Calculated properties

Within RPBE//rev-vdW-DF2, Ru(dmpd)2 adsorbed on Ru(10-15) precovered with 11.8 H per nm² (1.69 nm² cell, dmpd: 2,4-dimethylpentadienyl) (remark: the same calculation in rev-vdW-DF2 missed its lab check on clean surfaces; an adsorbed state may be short-lived; it binds differently on the clean surface) is found to have a shift in adsorption energy vs. the clean surface (positive if weaker) of 2.56 eV.

Within a mean-field microkinetic model on optB88-vdW//rev-vdW-DF2 (worse than guessing on published processes), thermal ALD of W on W(110) from WF6, then B2H6 (doses: 10 Pa for 2 s then 100 Pa for 10 s, with 5 s purges) (remark: this model missed its lab check; self-limited growth) is found to have a net growth per cycle (GPC) of W at 300 °C of 14 atoms/nm² and a net growth per cycle (GPC) of W at 400 °C of 14 atoms/nm².

Within HSE06, a complex of a manganese-for-gallium substitution and lithium at an interstitial site in wurtzite GaN in P6₃mc, hexagonal (most favourable atomic arrangement for each defect charge) (remark: not checked against measurements) is found to have a ΔE_f (q = +1, E_F = E_VBM) at a hydrostatic volume change ΔV/V_0 = -1.5% of 112 meV, a ΔE_f (q = +1, E_F = E_VBM) at a hydrostatic volume change ΔV/V_0 = +1.5% of -111 meV, a formation enthalpy change of the defect in charge state +1 with -2% equibiaxial strain in the (001) plane, Fermi energy at the valence-band edge of 272 meV, a formation enthalpy change of the defect in charge state +1 with +2% equibiaxial strain in the (001) plane, Fermi energy at the valence-band edge of -210 meV, an E_form(ε = -1%) − E_form(ε = 0), uniaxial σ ∥ [100], q = +1, E_F = E_V, lowest-energy orientation of 50 meV and an E_form(ε = +1%) − E_form(ε = 0), uniaxial σ ∥ [100], q = +1, E_F = E_V, lowest-energy orientation of -55 meV.

Within HSE06 ΔSCF on r²SCAN+rVV10 geometries, an N atom (in a molecule with no bond to the surface; bonded to 2 C and Mo; one of 4 alike) of intact adsorbed Mo(NMe2)4 on α-cristobalite SiO2(101) with 4.9 single silanols per nm² (coverage 0.61 per nm²) (remark: not checked against measurements) is found to have a N 1s core-level shift (CLS) vs. N bonded to 2 C and Mo in gas-phase Mo(NMe2)4 of 0.04 eV.

Within LAK on r²SCAN geometries, an O atom (bonded to 2 In and 2 Ga at 1.89 to 2.31 Å) in a-In–Ga–Zn–O with cation ratio In:Ga:Zn = 3:1:1 (pristine structure from quench run 8) (remark: such values missed their lab check; a learned potential made the glass) is found to have an oxygen-17 quadrupolar coupling C_Q of 1.70 MHz.

A Si atom (in Cl3Si; bonded to 3 Cl, and to 2 Rh of the surface) of the adsorbed product of the step SiCl4 → SiCl3* + Cl* on bare (111)-oriented rhodium surface (1.01 nm⁻² coverage) was studied in RPBE ΔSCF on r²SCAN+rVV10 geometries (remark: not checked against measurements; the product may have lower forms), where its XPS chemical shift of Si 2p3/2 vs. Si bonded to 4 Cl in SiCl₄(g) (adsorbate-free surface work function added) equals -3.57 eV.

Within r2SCAN, AlAs in F-43m (under a constant hydrostatic pressure of 4 GPa, in tension along [100], other stresses relaxed, stress and strain counted from the hydrostatic state) is found to have a lateral strain ε_lat normal to the plane containing the load axis and [010] at 1% longitudinal tensile strain of -0.3 %, a lateral strain ε_lat normal to the plane containing the load axis and [010] at 2.5% longitudinal tensile strain of -0.9 %, a lateral strain ε_lat normal to the plane containing the load axis and [010] at 5% longitudinal tensile strain of -1.7 %, a lateral strain ε_lat normal to the plane containing the load axis and [010] at 7.5% longitudinal tensile strain of -2.4 %, a lateral strain ε_lat normal to the plane containing the load axis and [010] at 10% longitudinal tensile strain of -3.1 % and a lateral strain ε_lat normal to the plane containing the load axis and [010] at 12.5% longitudinal tensile strain of -3.6 %.

a T-phase (P42/nmc) ZrO₂ (101) film with 6 layers of metal ions and vacuum on both sides (indexed on a 3.6 × 3.6 × 5.2 Å cell, with 2 H2O taken up on each face, doped with 2 N for O and 1 O vacancy per 45 Å² cell, dopants in the middle layers) was studied in r²SCAN on r²SCAN+rVV10 geometries (remark: not checked against measurements), where its N dopant formation energy with NH₃ as the source and H₂O as the sink equals 2.929 eV per N.

Within HSE06, a niobium-for-silicon substitution in Si₂CN₄ in Aea2, orthorhombic is found to have a shortest Nb–N bond length, q = +1 of 1.90 Å, a Nb off-site displacement, q = +1 of 0.16 Å, a shortest Nb–N bond length, q = 0 of 1.97 Å, a Nb off-site displacement, q = 0 of 0.27 Å, a shortest Nb–N bond length, q = -1 of 2.04 Å and a Nb off-site displacement, q = -1 of 0.43 Å.

Within PW6B95-D3(BJ)//ωB97X-D3(BJ), the gas-phase reaction HfCpCl3 + B(OH)(OSiH3)2 → Hf(OB(OSiH3)2)Cl3 + CpH (second reactant: a molecular model of boron's hydroxyl; surface modeled: silica) (remark: not checked against measurements; another of the model's groups binds in the highest saddle, which may lie too low; part of the path wasn't followed, so the barrier may be higher) is found to have a ΔH‡ (298 K, singlet path, vs. separated reactants) of 65.5 kJ/mol.

Within HSE06, a Ge dangling bond (backed by three O) with added O near the interface of GeO2 on Ge(001) (3.6 Å into the a-GeO₂ from interface 2) (remark: one site in one model; the passivant also bonds to other atoms; its rebonding leaves an atom further out short of a bond) is found to have a net spin magnetic moment in charge state 0 of 1 μ_B, a shortest interatomic distance from the O atom to a bonded neighbour, Ge, charge state 0 of 1.750 Å, an IAO atomic charge of O for the defect in charge state 0 of -0.84 e and a largest Hirshfeld-projected spin on any one atom, an Ge atom, charge state 0 of 0.46 μ_B.

Within HSE06 on r²SCAN geometries, an O atom (bonded to 3 In; 3.18 Å from the defect) at an O vacancy (charge +2; the missing O was bonded to 4 In; nearest metals In at 2.2 Å, In at 2.4 Å, In at 2.7 Å, In at 2.8 Å and In at 3.5 Å) in a-In–Ga–Zn–O with cation ratio In:Ga:Zn = 10:1:1 (remark: such values missed their lab check; a learned potential made the glass) is found to have an oxygen-17 quadrupolar coupling C_Q of 5.34 MHz.

Al on Y's site next to Al on Y's site in cubic Y2O3 in Ia-3 (charge -1, spin 1/2, on the Y site with 6 O at a mean 2.28 Å and the Y site with 6 O at a mean 2.28 Å, about C1 symmetry, nucleus: Al with 4 O at 1.82 to 1.86 Å, part of the defect, 3.26 Å from the atom with the most spin) was studied in HSE06 (remark: the isotropic part lacks core polarization), where its isotropic component of the aluminum-27 hyperfine interaction equals 28.7 MHz and its b(²⁷Al) = (A_∥ − A_iso)/2 equals 0.64 MHz.

A tin-for-sulfur substitution in ordered GeSe₀.₂₅S₀.₇₅ in P-1, triclinic (atomically ordered alloy, substitution at the 2i Wyckoff site, 3 neighbouring Ge atoms, average site–Ge distance 2.43 Å) was studied in HSE06 (remark: a charge may not be stable), where its emission FWHM at 300 K for hole capture in charge state -1 equals 0.28 eV.

single-layer α-In₂Se₃-structured Al₂SeTe₂ with atomic planes Se/Al/Te/Al/Te from the bottom up (polar start, lower cation fourfold and upper cation sixfold coordinated, relaxed) was studied in LDA (remark: not checked against measurements; another form is lower than the polar one), where its a-axis lattice constant equals 3.916 Å.

Within PBEsol ΔSCF on r²SCAN+rVV10 geometries, a surface Mg atom (bonded to 5 O, and to F of the adsorbate; 1.1 Å below the adsorbate-free surface's top heavy atom; Mg-O 2.01 to 2.12 Å, Mg-adsorbate F 1.98 Å; one of 2 alike) beside reacted WF6 (split into F5OW (with O from the slab, with no bond to the surface) and F (on Mg)) on hydroxylated (111)-oriented MgO slab with 13.1 bridged OH groups per nm² (1.09 nm⁻² coverage) (remark: its lab check passed, but had no case like this; its calibration, in a metal, may not carry over; other products may be lower) is found to have a Mg 2p3/2 BE (vs. E_vac of the adsorbate-free surface, one-point calibration to experiment) of 51.39 eV.